Simulation summary

Q: What does DD-RSH-CAM give for germanium on the aluminum site in ordered Ga₀.₅Al₀.₅Sb (No. 115) (atomically ordered alloy) (remark: this method missed its lab check)?
A: The q_max (stable charge states) is 1 e and the lowest value of q among the stable charge states is 0.00 e.

Task: estimate the HSE06 result for palladium on the aluminum site in ordered In₀.₁₂₅Al₀.₈₇₅N (No. 8) (ordered alloy, Wyckoff position 2a, coordinated by 4 N at an average distance of 1.91 Å).
Answer: q_max (stable charge states) 1 e and lowest value of q among the stable charge states -3 e

Task: estimate the DD-RSH-CAM result for an interstitial gold atom in ZrSiO₄ (No. 141) (remark: a lower state may be missing; the carriers may be the host's own; a further charge may be stable; a charge may not be stable; this method missed its lab check).
Answer: q_max (stable charge states) 4 e

Task: estimate the DD-RSH-CAM result for bromine on the antimony site in ordered AlSb₀.₇₅As₀.₂₅ (No. 215) (atomically ordered alloy).
Answer: q_max (stable charge states) 2 e and lowest value of q among the stable charge states 0.00 e

Q: What does r2SCAN with HSE06 band edges give for Sb on Al's site in luzonite Ga3AlAs4 (P-43m) (an ordered alloy)?
A: The q_max (stable charge states) is 2 e and the lowest value of q among the stable charge states is 0.00 e.

Q: What does r2SCAN+rVV10 with HSE06 band edges give for tungsten on the germanium site in ordered GeSe₀.₂₅S₀.₇₅ (No. 2) (alloy with ordered site occupancy, 2i crystallographic site with 3 adjacent sulfur atoms, 2.44 Å away on average)?
A: The q_max (stable charge states) is 1 e and the lowest value of q among the stable charge states is -2 e.

Q: What does r2SCAN+rVV10 with HSE06 band edges give for an interstitial cobalt atom in As₂Se₃ (No. 12) (remark: a lower state may be missing; a further charge may be stable; a charge may not be stable; this method missed its lab check)?
A: The q_max (stable charge states) is 3 e and the lowest value of q among the stable charge states is -1 e.

Task: estimate the DD-RSH-CAM result for selenium on the carbon site in B₄C (No. 8) (at the 2a Wyckoff position with 6 B nearest neighbours, average distance 1.74 Å) (remark: a further charge may be stable).
Answer: q_max (stable charge states) 2 e and lowest value of q among the stable charge states -2 e

Q: What does DD-RSH-CAM give for nickel on the tin site in Zn₂SnO₄ (No. 91) (remark: this method missed its lab check)?
A: The q_max (stable charge states) is 2 e and the lowest value of q among the stable charge states is -2 e.

Q: What does r2SCAN+rVV10 with HSE06 band edges give for K on Cd's site in Mg3CdTe4 (P-43m) (an ordered alloy) (remark: a further charge may be stable; this method missed its lab check)?
A: The q_max (stable charge states) is 0.00 e and the lowest value of q among the stable charge states is -1 e.

Q: What does HSE06 give for molybdenum on the aluminum site in ordered Ga₀.₈₇₅Al₀.₁₂₅As (No. 216) (atomically ordered alloy)?
A: The q_max (stable charge states) is 1 e and the lowest value of q among the stable charge states is -1 e.

Task: estimate the DD-RSH-CAM result for P on O's site in MgO (Fm-3m) (remark: the carriers may be the host's own; a charge may not be stable; this method missed its lab check).
Answer: q_max (stable charge states) 7 e

Q: What does r2SCAN with HSE06 band edges give for calcium on the magnesium site in normal spinel MgAl₂O₄?
A: The q_max (stable charge states) is 1 e and the lowest value of q among the stable charge states is 0.00 e.

Task: estimate the r2SCAN with HSE06 band edges result for an interstitial cobalt atom in Si₂CN₄ (No. 41) (remark: a lower state may be missing).
Answer: q_max (stable charge states) 2 e

Task: estimate the r2SCAN with HSE06 band edges result for potassium on the cerium site in fluorite CeO₂ (remark: a further charge may be stable).
Answer: q_max (stable charge states) 1 e and lowest value of q among the stable charge states -3 e

Task: estimate the DD-RSH-CAM result for yttrium on the magnesium site in ordered Mg₀.₁₂₅Zn₀.₈₇₅Se (No. 216) (atomically ordered alloy) (remark: this method missed its lab check).
Answer: q_max (stable charge states) 1 e and lowest value of q among the stable charge states 0.00 e

Task: estimate the DD-RSH-CAM result for platinum on the aluminum site in ordered Ga₀.₇₅Al₀.₂₅P (No. 215) (atomically ordered alloy).
Answer: q_max (stable charge states) 1 e

Task: estimate the r2SCAN with HSE06 band edges result for tungsten on the zinc site in ordered Mg₀.₅Zn₀.₅O (No. 26) (atomically ordered alloy) (remark: a further charge may be stable).
Answer: q_max (stable charge states) 4 e and lowest value of q among the stable charge states 0.00 e

Q: What does DD-RSH-CAM give for iron on the titanium site in rhombohedral BaTiO₃ (remark: the carriers may be the host's own; a charge may not be stable; a further charge may be stable; this method missed its lab check)?
A: The q_max (stable charge states) is 4 e.